Computed values

## amorphous InGaZnO4 (cooled at 270 K/ps), O atom (bonded to 2 Ga and 1 Zn; 2.80 Å from the defect) at an O vacancy (charge +2; the missing O was bonded to 1 Ga and 2 Zn; nearest metals Zn at 2.2 Å, Zn at 2.4 Å, Ga at 2.5 Å, Ga at 2.7 Å and Ga at 2.7 Å)
LAK on r²SCAN geometries results
remark: such values missed their lab check; a learned potential made the glass; includes a lasting rearrangement of the glass
C_Q(¹⁷O): 5.17 MHz